DFT results

DFT (r2SCAN) gives Bi<sub>2</sub>TiO<sub>5</sub>(110) surface (Cmc2<sub>1</sub>) (terminated by Bi over O) a shift of the outer Bi atoms toward the vacuum, relative to the slab midplane of 0.06 angstrom.